SrAg2Se2 (P-3m1, trigonal) / optB88-vdW / mh* (harmonic average over directions): 0.240 m_e / G_Hill: 17.30 GPa / isotropic Young's modulus in the Voigt–Reuss–Hill (VRH) scheme: 46.74 GPa / single-crystal elastic constant C11: 80.05 GPa / single-crystal elastic constant C12: 41.72 GPa
InGa2BAs2P2 (Cm) / HSE06 hybrid DFT / mh* (harmonic average over directions): 0.194 m_e / formation energy referenced to the Cm phases of InGa2BAs4 and InGa2BP4: -4.383 meV per atom
Cs2PdTe2 (Immm, orthorhombic) / DFT (PBEsol) / mh* (harmonic average over directions): 0.624 m_e
Sr3Zn3BiAs2H3 (R3, rhombohedral) / r2SCAN+SOC / mh* (harmonic average over directions): 0.190 m_e / formation energy referenced to the P3m1 phases of SrZnBiH and SrZnAsH: 9.570 meV per atom